Calculated properties

PET-OMat-S (machine-learned potential) run on niobium tungsten rhenium telluride NbWRe2Te8 in Pmm2, No. 25 (remark: doubtful: it includes the strain energy of another functional's geometry) finished: formation energy = -0.08 eV/atom
PBEsol+D3 run on In3Al3P4As2 in P3m1 finished: theoretical smallest direct gap = 0.895 eV
r2SCAN+rVV10 run on W2SSeTe2 in P3m1 finished: formation energy = -0.37 eV/atom
WC run on Si4CN3 in Cmmm finished: density of states within about 0.2 eV of the Fermi level = 0.243 states/eV per atom
SOGGA11 run on magnesium zirconium selenide MgZrSe2 in P63/mmc, No. 194 (remark: doubtful: the gap is so narrow that the bands may be inverted) finished: hole mass (harmonic mean over directions) = 0.346 m_e
r²SCAN run on VNiSb in P63/mmc finished: net magnetic moment = 0.59 μB/atom
GGA-PBEsol run on Cl4 F2 K2 Se1 in I4/mmm, No. 139 finished: mean electron effective mass = 0.73 m_e
HSE06+D3(BJ) run on S (sulphur) in Pnnm, No. 58, P = 6 GPa finished: theoretical smallest direct gap = 2.763 eV